{"formula": "non-crystalline HfO₂ confined between the (001) faces of two TaN electrodes", "case": "model's 26 Ta atoms bonded to six N in the electrode in a stack", "xc": "PBEsol on r²SCAN geometries", "remark": "atoms' shifts narrowly missed their lab check; one small model of the interface", "mean initial-state Ta 4f binding-energy shift (relative to the mean line inside the electrode) [eV]": -0.09, "lowest initial-state Ta 4f binding-energy shift (relative to the mean line inside the electrode) [eV]": -0.43, "highest initial-state Ta 4f binding-energy shift (relative to the mean line inside the electrode) [eV]": 0.27}